Calculated properties

[HSE06 on r2SCAN geometries] amorphous InGaZnO4 (cooled at 3 K/ps), O atom (bonded to 1 In, 2 Ga and 1 Zn; 2.54 Å from the defect) at an O vacancy holding two H (charge 0; as two H on metals; the missing O was bonded to 3 In and 1 Zn; nearest metals Zn at 1.9 Å, In at 2.2 Å, In at 2.2 Å, In at 2.3 Å and Ga at 3.1 Å) (remark: such values missed their lab check; a learned potential made the glass): ¹⁷O C_Q = 2.98 MHz